First-principles data

When a pair of neutral F and Xe atoms in vacuum (lowest state found, referenced to the free atoms) is calculated with scalar-relativistic r2SCAN (remark: not checked against measurements), the interaction energy (1.8 Å apart) is 1.009 eV, the interaction energy (2 Å apart) is -0.113 eV and the interaction energy (2.2 Å apart) is -0.479 eV. We ran DD-RSH-CAM on an interstitial P atom (P_i) in ordered In0.75Al0.25As (P-43m) (atomically ordered alloy) (remark: a lower state may be missing; spin-orbit coupling matters here, and is left out; a charge may not be stable; this method missed its lab check) and found that its transition level above valence band (+3/+1) is 0.01 eV, its transition level below conduction band (+3/+1) is 1.14 eV, its transition level above valence band (0/-1) is 1.11 eV and its transition level below conduction band (0/-1) is 0.05 eV. We ran HISS on a vacancy–Zn defect pair (V_Si–Zn_Si) in diamond cubic silicon (overall spin moment 1 μB when the defect charge is -1, 2 μB when it is -2, metastable arrangement when it is -2) (remark: it has rearranged away from the named sites; the spin is unsure; this method missed its lab check) and found that its transition level above valence band (-1/-2) is 1.11 eV and its transition level below conduction band (-1/-2) is 0.31 eV. When the transition state of the gas-phase abstraction Ru(dmpd)2 + H → Ru(CH3C(CH2)CHC(CH2)CH2)(dmpd) + H2 (doublet path; dmpd: 2,4-dimethylpentadienyl) is calculated with ωB97X-D3(BJ), the magnitude of the imaginary frequency is 1395 cm-1, the total Hirshfeld charge on the first reactant's atoms is 0.02 e and the net spin population on the first reactant's atoms is 0.61. We ran ωB97X-D3(BJ) on the gas-phase silylation reaction NbCl5 + SiHCl3 → Nb(SiCl3)Cl4 + HCl and found that its Nb-Si distance (new bond in the first product) is 2.57 Å, its Nb-Si Mayer bond order (new bond in the first product) is 0.92, its Hirshfeld charge on the Nb in the first product is 0.61 e, its H-Cl distance (new bond in the second product) is 1.28 Å and its H-Cl Mayer bond order (new bond in the second product) is 0.99. When a (110) superlattice of rock-salt MgO and BeO (3 and 1 cation planes in turn, stress-free, space group Pm, pseudocubic axes a ≤ b) is calculated with DFT-LDA (remark: the same calculation in r2SCAN+rVV10 missed its lab check), the soft-mode frequency along a is 400 cm-1, the soft-mode frequency along b is 400 cm-1, the soft-mode frequency along c is 302 cm-1, the soft-mode share of the ionic permittivity along a is 0.16, the soft-mode share of the ionic permittivity along b is 0.16 and the soft-mode share of the ionic permittivity along c is 0.15. We ran r2SCAN+rVV10 on an F atom (in F6Mo; bonded to Mo; one of 2 alike) of reacted MoF6 (turned into F6MoO (with O from the slab, on Al)) on amorphous Al2O3 surface at a coverage of 7.2 F atoms per nm² (coverage 0.90 × 10¹⁴ cm⁻²) (remark: one small patch, and a learned potential made the glass; the surface is metastable, as it has a lower form; other products may be lower) and found that its bond length F-Mo is 1.84 Å and its height above the adsorbate-free surface's top heavy atom is -0.2 Å. When the reaction Rh(acac)3(g) + 3/2 Si2H6(g) → Rh(s) + 3 SiH3OC(CH3)(CHC(CH3)(O))(g) (acac: acetylacetonate) is calculated with optB88-vdW//rev-vdW-DF2 (remark: this method missed its lab check, putting depositions too far uphill), the electronic reaction energy is -1.33 eV, the reaction free energy with each gas at 1 bar (200 °C) is -1.89 eV, the reaction free energy with each gas at 1 bar (300 °C) is -2.01 eV and the reaction free energy with each gas at 1 bar (400 °C) is -2.12 eV. We ran r2SCAN+rVV10//rev-vdW-DF2 on formation of Ti(CH3)Cl2* and HCl* from Ti(CH3)Cl3* and H* on Al-terminated γ-TiAl(110) (remark: the same calculation in rev-vdW-DF2 missed its lab check; the energy of spin polarization is rev-vdW-DF2's; the slab's lower magnetic state isn't used) and found that its activation barrier from the separately adsorbed reactants is 2.43 eV. We ran transition-state theory on r2SCAN+rVV10 (no better than guessing on published processes) on the initial uptake of HfCl4 after the inhibitor ethanol (100 Pa; a full layer wherever it stays) on clean TiN(100) versus amorphous SiO2 with a surface OH density of 4.1 per nm² (10 Pa precursor partial pressure) (remark: this method missed its lab check on sticking probabilities; first steps on ideal surfaces, not a film's selectivity; one patch of a glass that a learned potential made; the slab has a lower form; this approach missed its lab check on selectivity; uptake on TiN(100) is rough) and found that its log10 of the uptake rate on TiN(100) over that on SiO2 (150 °C) is -12.1, its log10 of the uptake rate on TiN(100) over that on SiO2 (250 °C) is -10.6 and its log10 of the uptake rate on TiN(100) over that on SiO2 (350 °C) is -9.7. When the gas-phase reaction ReCp(C2H4)(CO)2 → ReCp(C2H4)(CO) + CO is calculated with PBE0-D3(BJ) (remark: not checked against measurements), the bond dissociation enthalpy at 298 K is 264.4 kJ/mol and the reaction entropy at 298 K and 1 bar is 159 J/(mol K). We ran transition-state theory on r2SCAN+rVV10 on dichlorobis(cyclopentadienyl)hafnium adsorbed on amorphous MoO3 with 4.1 × 10¹⁴ OH/cm² (model of Mo native oxide) (at a gas pressure of 10 Pa, in a 1.46 nm² simulation cell) (remark: not checked against measurements; one patch of a glass that a learned potential made) and found that its log10 of the equilibrium fractional coverage by the intact molecule, ignoring reactions (250 °C) is -5.3. When the metathesis reaction MoO2Br2 + SiH(CH3)3 → MoH(O)2Br + SiBr(CH3)3 in the gas phase is calculated with ωB97M-V//ωB97X-D3(BJ) (remark: not checked against measurements), the activation enthalpy at 298 K (from separated reactants, singlet path) is 76.5 kJ/mol. When a surface O atom (bonded to H and 3 Zn; level with the surface's top heavy atom; one of 6 alike) of hydroxylated wurtzite ZnO(0001) with a bridging OH density of 5.6 × 10¹⁴ cm⁻² is calculated with r2SCAN on r2SCAN+rVV10 geometries (remark: the slab has an unscreened polarization field), the Bader charge of O (ground state) is -1.30 e and the Bader charge of O (with the core hole, counting its charge) is -0.84 e. We ran LAK on r2SCAN geometries on a Ga atom (bonded to 4 O; 3.23 Å from the defect) at interstitial H (charge +1; as a hydroxyl; nearest metals In at 2.5 Å, In at 2.7 Å, In at 2.7 Å, In at 2.9 Å and In at 3.0 Å) in amorphous In-Ga oxide (In:Ga = 3:1) (remark: such values missed their lab check; a learned potential made the glass; includes a lasting rearrangement of the glass) and found that its quadrupole coupling C_Q of ⁷¹Ga is 19.2 MHz. When the reaction IrH(CO)4(g) + 9/4 O2(g) → Ir(s) + 4 CO2(g) + 1/2 H2O(g) is calculated with CCSD(T) with measured sublimation enthalpies, the reaction enthalpy at 298 K is -11.26 eV. When the removal of one surface atom as CuI(g) on initially bare Cu(100), after adsorbing 3.9 I per nm² (1.01 nm² cell) is calculated with rev-vdW-DF2//r2SCAN+rVV10 (remark: not checked against measurements; an upper bound), the removal energy (at the easiest site found, with any ligands taken from the surface) is 4.15 eV. When an inhibitor layer of phenol (bound by phenol → C6H5O* + ½ H2) on bare W(110) (1.48 nm² cell, 0.7 molecules per nm²) is calculated with r2SCAN+rVV10, the mean length of the O-W bonds to the surface is 2.00 Å, the mean length of the C-W bonds to the surface is 2.43 Å, the mean Bader charge of a molecule's largest adsorbed fragment is -1.51 e and the change in the cell's dipole moment from the uninhibited surface (positive if its positive end points outward) is 0.40 e Å. We ran HSE06-D3(BJ)//r2SCAN+rVV10 on an inhibitor layer of butanethiol (bound by BuSH + OH* → C4H9S* + H2O) on hydroxylated hexagonal La2O3(0001) (10.0 OH/nm²) (1.20 nm² periodic slab model) (remark: r2SCAN+rVV10 missed its lab check on layers' densities and losses; the slab has a lower form) and found that its reaction energy per added molecule (from 5 to 5.8 per nm²) is -0.18 eV and its reaction energy per added molecule (from 5.8 to 6.7 per nm²) is 0.86 eV. We ran transition-state theory on optB88-vdW//r2SCAN+rVV10 (no better than guessing on published processes) on the initial uptake of bis(cyclopentadienyl)ruthenium after the inhibitor bis(dimethylamino)dimethylsilane (100 Pa; a layer with a one-molecule gap in each cell wherever it stays) on clean TiN(100) vs. amorphous Si3N4 (4.3 NH2/nm², 4.3 NH/nm²) (10 Pa precursor partial pressure) (remark: r2SCAN+rVV10 missed its lab check on sticking probabilities; first steps on ideal surfaces, not a film's selectivity; one patch of a glass that a learned potential made; the limits are for a further step that takes 1 s or no time; the slab has a lower form; this approach missed its lab check on selectivity; uptake on TiN(100) is rough) and found that its lower limit of log10 of the uptake rate on TiN(100) over that on Si3N4 (350 °C) is 7.7 and its upper limit of log10 of the uptake rate on TiN(100) over that on Si3N4 (350 °C) is 10.7. We ran PBE0-D3(BJ) on the gas-phase reaction Fe(CO)4(PF3) → Fe(CO)4 + PF3 and found that its Fe-P distance to the leaving ligand in the reactant is 2.080 Å, its total Wiberg-Mayer bond order to the leaving ligand is 0.61, its relaxed force constant of the bond that breaks is 233 N/m, its Bader charge on the leaving ligand in the reactant is 0.02 e and its electronic dissociation energy to unrelaxed fragments is 238 kJ/mol. We ran TASK on H interstitial near the amorphous HfO2/amorphous Al2O3 interface (distance to interface 2 = 1.4 Å, in a-Al2O3, CN(O) = 1 at q = +1, CN(Hf) = 2 at q = -1) (remark: one site in one model; a metastable level in HSE06; the H stays a proton, with its electrons on the stack's own atoms; not converged with the cell's size; its depth differs with its charge; the same calculation in HSE06 missed its lab check) and found that its transition level above valence band of amorphous HfO2 (0/-1) is 1.26 eV. We ran RPBE//rev-vdW-DF2 on atomic H adsorbed on Al-terminated θ-CuAl2(001) precovered with 5.5 Cl per nm² (periodic surface cell of 1.46 square nanometres) (remark: the same calculation in rev-vdW-DF2 missed its lab check on clean surfaces) and found that its formation energy (against H2(g)) is 0.12 eV and its change in adsorption energy from the clean surface (positive if weaker) is 0.15 eV. We ran DFT (PBEsol) on amorphous-phase PtSi (formed by rapid cooling of the melt) (remark: a learned potential made the glass) and found that its density of states at the Fermi level is 0.30 states/(eV atom) and its energy above the Pnma crystal is 0.203 eV/atom.